Simulation summary

Task: estimate the PBEsol+D3 result for the (11-20) facet of GaBiO3 (R3c) (8.3-Å-thick slab) (remark: doubtful: it includes the strain energy of another functional's geometry).
Answer: surface energy 1.5 J/m2

Q: What does PET-MAD-S 1.6 (machine-learned potential) give for the (100) facet of ordered Cs0.5Li0.5Br (P4/nmm) (13.1-Å-thick slab)?
A: The surface energy is 0.2 J/m2.

Measurements on Zr (α (hcp), P63/mmc) find a mean surface energy of 1.9 J/m².
Q: What does DFT-r2SCAN give for the (111) facet of fcc zirconium (12.9-Å-thick slab)?
A: The surface energy is 1.6 J/m2.

Task: estimate the DFT (LDA) result for the (10-10) facet of wurtzite cadmium selenide (11.4-Å-thick slab) (remark: doubtful: it includes the strain energy of another functional's geometry).
Answer: surface energy 0.4 J/m2

Q: What does DFT-PBEsol give for the (010) facet of Ni3Pd2PtSi3 (Amm2) (21.3-Å-thick slab) (remark: doubtful: it includes the strain energy of another functional's geometry)?
A: The surface energy is 2.1 J/m2.

Q: What does DFT (LDA) give for the (100) facet of ordered Ge0.5Si0.5O2 (Pmn21) (8.3-Å-thick slab) (remark: doubtful: it includes the strain energy of another functional's geometry)?
A: The surface energy is 2.6 J/m2.

Task: estimate the DFT-PBE result for the (11-20) facet of BiNaSeTe (R3m) (4.4-Å-thick slab).
Answer: surface energy 0.2 J/m2

Q: What does MACE-MPA-0 (machine-learned potential) give for the (11-20) surface of MgZnO2 (P-6m2) (3.5 Å film)?
A: The surface energy is 1.0 J/m2.